Calculated properties

Crystal & Case & Theory & As self-force constant along the softest principal axis [eV/Å²] & on-site force constant of As along the intermediate principal axis [eV/Å²] & on-site spring constant k_max of arsenic in the direction of greatest stiffness [eV/Å²] \\
\hline
alpha-BeO & As interstitial (As_i), charge state +3 & DFT-HSE06 & 29.4 & 30.3 & 39.9 \\